{"compound": "hexagonal TmCrS3", "space_group": "P6322, no. 182", "system": "transition: Néel", "method": "r2SCAN fit to orders, Monte Carlo", "Néel temperature from energy mapping [K]": 70}